We ran r²SCAN on Ca5ZnPb3 (P63/mcm) and found that its volume per atom is 29.7 Å^3/atom.